First-principles data

compound	functional	remark	r(Mo···Br) of the scissile bond in the transition structure [angstrom]	forming Br-Al bond distance at the TS [angstrom]	imaginary frequency of the transition state (magnitude, rigid slab) [cm^-1]	net Bader charge of the adsorbate at the transition state [e]	E_ZPE(TS) − E_ZPE(IS) [eV]
the reaction MoO2Br2* + Al* → MoO2Br* + AlBr* on Mo(321)	rev-vdW-DF2	the barrier may be too low, as DFT didn't follow the whole path	4.98	2.42	9	-1.64	-0.01